Calculated properties

crystal; space group; case; theory; result
Cs2NaMnH6 (cesium sodium manganese hydride); P-3m1; biaxial ε∥ = +3%, (0001) plane; PBEsol+DMFT; "maximum long-time d-shell magnetic moment in the paramagnetic phase 2.249 Bohr magnetons; max. d-shell μ_inst 2.527 Bohr magnetons"
LuNi2Ge2 (lutetium nickel germanide); I4/mmm; keeping the UNi2Ge2 lattice; PBEsol+DMFT; "maximum long-time d-shell magnetic moment in the paramagnetic phase 0.072 Bohr magnetons; max. d-shell μ_inst 0.983 Bohr magnetons; m*/m_band 1.201"
Ni3O4; Cmmm; +3% biaxial strain in the (001) plane; PBEsol+DMFT; "maximum long-time d-shell magnetic moment in the paramagnetic phase 1.850 Bohr magnetons; max. d-shell μ_inst 1.894 Bohr magnetons"
intermetallic MnRu2Ga; R-3m; biaxial ε∥ = -1.5%, (10-10) plane; PBEsol+DMFT; "maximum long-time d-shell magnetic moment in the paramagnetic phase 2.788 Bohr magnetons; max. d-shell μ_inst 3.124 Bohr magnetons"
B2 TiAu; Pm-3m; at 5 GPa; PBEsol+DMFT; "maximum long-time d-shell magnetic moment in the paramagnetic phase 0.572 Bohr magnetons; max. d-shell μ_inst 1.739 Bohr magnetons; m*/m_band 1.490"
MoZrN2 (molybdenum zirconium nitride); P-6m2; -; PBEsol+DMFT; "maximum long-time d-shell magnetic moment in the paramagnetic phase 0.122 Bohr magnetons; max. d-shell μ_inst 1.663 Bohr magnetons; m*/m_band 1.053"
hexagonal close-packed palladium; -; -; PBEsol+DMFT; "maximum long-time d-shell magnetic moment in the paramagnetic phase 0.141 Bohr magnetons; max. d-shell μ_inst 0.735 Bohr magnetons; m*/m_band 1.315"
MnNi2Li; Fm-3m; -; PBEsol+DMFT; "maximum long-time d-shell magnetic moment in the paramagnetic phase 3.412 Bohr magnetons; max. d-shell μ_inst 3.582 Bohr magnetons"
D019 V3Sn; P63/mmc; -; PBEsol+DMFT; "maximum long-time d-shell magnetic moment in the paramagnetic phase 0.412 Bohr magnetons; max. d-shell μ_inst 1.912 Bohr magnetons; m*/m_band 1.458"
AlGaCo2Ir2Hf2; P-4m2; -; PBEsol+DMFT; "maximum long-time d-shell magnetic moment in the paramagnetic phase 0.690 Bohr magnetons; max. d-shell μ_inst 1.509 Bohr magnetons; m*/m_band 2.208"
Co2Ca2SiN; Immm; biaxial ε∥ = -0.5%, (010) plane; PBEsol+DMFT; "maximum long-time d-shell magnetic moment in the paramagnetic phase 0.216 Bohr magnetons; max. d-shell μ_inst 1.404 Bohr magnetons; m*/m_band 1.420"
tetragonal V2ZnO4; -; pressure: 2 GPa; PBEsol+DMFT; "maximum long-time d-shell magnetic moment in the paramagnetic phase 1.870 Bohr magnetons; max. d-shell μ_inst 2.126 Bohr magnetons"
Fe4ZnGa3; R-3m; -; PBEsol+DMFT; "maximum long-time d-shell magnetic moment in the paramagnetic phase 1.412 Bohr magnetons; max. d-shell μ_inst 2.123 Bohr magnetons; m*/m_band 2.805"
manganese aluminium boride MAB phase; Cmmm; +2.4% (100) biaxial strain, out-of-plane dimension fixed; PBEsol+DMFT; "maximum long-time d-shell magnetic moment in the paramagnetic phase 0.609 Bohr magnetons; max. d-shell μ_inst 1.931 Bohr magnetons; m*/m_band 1.765"
intermetallic TiWCo4Ag2; P-4m2; -; PBEsol+DMFT; "maximum long-time d-shell magnetic moment in the paramagnetic phase 0.112 Bohr magnetons; max. d-shell μ_inst 1.626 Bohr magnetons; m*/m_band 1.240"
RuCo4Cu3; Pmmm; -; PBEsol+DMFT; "maximum long-time d-shell magnetic moment in the paramagnetic phase 0.991 Bohr magnetons; max. d-shell μ_inst 1.660 Bohr magnetons; m*/m_band 2.546"
intermetallic Sc2Ni2Zn; Immm; pressure: 2 GPa; PBEsol+DMFT; "maximum long-time d-shell magnetic moment in the paramagnetic phase 0.015 Bohr magnetons; max. d-shell μ_inst 0.986 Bohr magnetons; m*/m_band 1.077"
niobium(II) oxide; P4/nmm; -; PBEsol+DMFT; "maximum long-time d-shell magnetic moment in the paramagnetic phase 0.142 Bohr magnetons; max. d-shell μ_inst 1.582 Bohr magnetons; m*/m_band 1.125"
intermetallic CuCo3Au3In3; P3m1; -; PBEsol+DMFT; "maximum long-time d-shell magnetic moment in the paramagnetic phase 0.884 Bohr magnetons; max. d-shell μ_inst 1.609 Bohr magnetons; m*/m_band 2.127"
LiCuN (lithium copper nitride); Pmn21; -; PBEsol+DMFT; "maximum long-time d-shell magnetic moment in the paramagnetic phase 0.013 Bohr magnetons; max. d-shell μ_inst 0.503 Bohr magnetons; m*/m_band 1.015"
MnFe5PtCo; Amm2; -; PBEsol+DMFT; "maximum long-time d-shell magnetic moment in the paramagnetic phase 3.175 Bohr magnetons; max. d-shell μ_inst 3.428 Bohr magnetons"
Co3GaVSe8 (cobalt gallium vanadium selenide); R3m; -; PBEsol+DMFT; "maximum long-time d-shell magnetic moment in the paramagnetic phase 0.212 Bohr magnetons; max. d-shell μ_inst 1.812 Bohr magnetons; m*/m_band 1.305"
TiCr2S6 (titanium chromium sulfide); C2/m; uniaxial [010] strain of -1.5%; PBEsol+DMFT; "maximum long-time d-shell magnetic moment in the paramagnetic phase 2.492 Bohr magnetons; max. d-shell μ_inst 2.907 Bohr magnetons"
Ni6IrPt; P4/mmm; on the lattice of Rh6IrPt; PBEsol+DMFT; "maximum long-time d-shell magnetic moment in the paramagnetic phase 0.617 Bohr magnetons; max. d-shell μ_inst 1.082 Bohr magnetons; m*/m_band 2.180"